Within one-shot HSE06 on r²SCAN+rVV10 orbitals and geometries, a polar o-phase (Pca21) HfO2 (101) film with 8 layers of metal ions and vacuum on both sides (biaxially strained by -1.5%, positive and negative faces capped with OH⁻ and H⁺ respectively, 1 of each per 35 Å² cell, polar axis [001]) (remark: this method missed its lab check; sensitive to the arrangement of H; the k-mesh can miss a band edge) is found to have an IP (bulk VBM, P⁺ surface) of 7.14 eV and a bulk-based ionization potential (IP) of the negative polar face of 7.02 eV.

an isolated TiO2(110) slab of 4 cation layers cleaved from bulk anatase (I41/amd) (pristine surface) was studied in r²SCAN+rVV10 (remark: the same calculation in HSE06 missed its lab check; the k-mesh can miss a band edge), where its ionisation potential from the bulk valence band maximum averaged over the two faces equals 7.11 eV.

a freestanding (-111)-oriented monoclinic Hf0.5Zr0.5O2 (P21/c) thin film with a thickness of 5 cation layers (Hf/Zr in alternate layers, double-sided adsorption, 6 H2O per side, cell area 44 Å²) was studied in one-shot HSE06 on r²SCAN+rVV10 orbitals and geometries (remark: not checked against measurements; some molecules are loosely bound and turn easily; sensitive to the arrangement of H; the k-mesh can miss a band edge), where its IP (surface with the higher vacuum level) equals 6.33 eV, its ionisation potential referenced to the lower of the two faces' vacuum levels equals 6.29 eV, its electron affinity χ on the side with the higher vacuum level equals 0.81 eV, its E_vac − E_CBM on the side where the vacuum level is lower equals 0.77 eV and its computed band-gap energy (counting any surface states) equals 5.52 eV.

a substrate-free ZrO2 film 8 cation layers thick, cut parallel to the (100) plane of the tetragonal P42/nmc crystal (reference cell for hkl: 3.6 × 3.6 × 5.2 Å, O → NH substitutions per face: 3 per 37 Å²) was studied in HSE06 on r²SCAN+rVV10 geometries (remark: not checked against measurements; it may have no barrier to the lower form; sensitive to the arrangement of H; only metastable; the k-mesh can miss a band edge), where its IP (surface with the higher vacuum level) equals 5.36 eV, its ionisation potential referenced to the lower of the two faces' vacuum levels equals 5.28 eV, its electron affinity χ on the side with the higher vacuum level equals 0.92 eV, its E_vac − E_CBM on the side where the vacuum level is lower equals 0.84 eV and its computed band-gap energy (counting any surface states) equals 4.44 eV.